{"compound": "Mo(110) with a terrace F coverage of 3.6 nm⁻²", "system": "etch step *MoF2 + *F → MoF3(g) (the Mo is an adatom, and takes F from the terrace), surface area of 1.12 nm² per cell", "method": "r²SCAN+rVV10", "remark": "not checked against measurements; the open-shell product is less sure", "overall barrier including desorption (largest rise from any state to a later one) [eV]": 4.89}
{"compound": "boron diffusion from below toward the Ta(110) surface", "system": "1.6 B atoms/nm², from the lowest-energy site at a depth of 2.15–4.3 Å to the lowest-energy site within 2.15 Å below the surface", "method": "r²SCAN+rVV10 on rescaled rev-vdW-DF2 geometries", "remark": "not checked against measurements", "overall electronic energy barrier (w/o ZPVE) [eV]": 1.37}
{"compound": "fluorinated α-Al2O3(0001), with 15.3 F per nm²", "system": "ligand transfer F* + AlCl(CH3)2 → Cl* + AlF(CH3)2, which hands Cl to a top Al atom (originally bonded to 3 O and 3 F; already with 1 Cl in place of as many F), 1.37 nm² cell", "method": "ωB97M-V//r²SCAN+rVV10", "remark": "r2SCAN+rVV10 missed its lab check on barriers; a lower path may exist; a surface atom is also pulled from its site; the product has a lower form", "overall barrier including desorption (largest rise from any state to a later one) [eV]": 2.50}
{"compound": "boron diffusion from below toward the Rh(111) surface", "system": "1.8 B atoms/nm², from the lowest-energy site at a depth of 2.15–4.3 Å to the lowest-energy site within 2.15 Å below the surface", "method": "RPBE on rescaled rev-vdW-DF2 geometries", "remark": "not checked against measurements", "overall electronic energy barrier (w/o ZPVE) [eV]": 2.41}
{"compound": "C migration (outward) at Mo3Si(110) (Si termination)", "system": "1.5 at./nm² of C, subsurface-to-surface migration between the most stable sites, starting depth up to 2.15 Å", "method": "BEEF-vdW on rescaled rev-vdW-DF2 geometries", "remark": "not checked against measurements", "overall electronic energy barrier (w/o ZPVE) [eV]": 0.55}
{"compound": "boron diffusion from below toward the Pt(111) surface", "system": "2.1 at./nm² of B, subsurface-to-surface migration between the most stable sites, starting depth up to 2.15 Å", "method": "r²SCAN+rVV10 on rescaled rev-vdW-DF2 geometries", "remark": "not checked against measurements", "overall electronic energy barrier (w/o ZPVE) [eV]": 0.42}
{"compound": "β-Si3N4(0001) surface with 6.0 NH2/nm² and 6.0 NH/nm²", "system": "reaction N-H* + WCl5 → N-WCl4* + HCl (first ligand exchange), A = 1.50 nm² per surface cell", "method": "RPBE//r²SCAN+rVV10", "remark": "r2SCAN+rVV10 missed its lab check on barriers; a lower path may exist; includes a rearrangement after desorption", "overall energy barrier including desorption (largest rise from any state to a later one) [eV]": 0.66}
{"compound": "amorphous SiO2 with a surface OH density of 4.1 nm⁻²", "system": "etch step (*O)SiF3 + HCOOH(g) → *OH + SiF3(OCHO)(g) (HCOOH breaking the last Si-O back bond; once the site has reacted with 2 HF), at the Si atom initially coordinated to three F at 1.56, 1.57 and 1.57 Å and one O at 1.60 Å, breaking the 1.60 Å bond, 1.45 nm² supercell", "method": "HSE06-D3(BJ)//r²SCAN+rVV10 with a CCSD(T) cluster correction", "remark": "r2SCAN+rVV10 missed its lab check on barriers; a better way to the gas may need less; a higher saddle may lie on the way; one patch of a glass that a learned potential made; one site of one small amorphous model; the saddle covers only a later part of the step; the surface is metastable, as it has a lower form", "overall energy barrier (largest increase from any state to a subsequent one, including desorption) [eV]": 1.20}